The reaction O-H* + MoO2Cl2 → O-MoO2Cl* + HCl at a full inhibitor layer of benzenethiol (bound by PhSH + OH* → C6H5S* + H2O; 2.7 per nm²), less one molecule per cell, on amorphous Al2O3 with 7.2 OH/nm² (A = 1.11 nm², P = 10 Pa) was studied in transition-state theory on HSE06-D3(BJ)//r2SCAN+rVV10 (remark: not checked against measurements; one patch of a glass that a learned potential made; the slab has a lower form; with estimated vibrations), where its log10 of the net rate per site in s⁻¹, ignoring competing reactions (250 °C) equals -0.1, its log10 of the net rate per site in s⁻¹, ignoring competing reactions (400 °C) equals 0.0 and its log10 of the net rate per site in s⁻¹, ignoring competing reactions (550 °C) equals 0.0.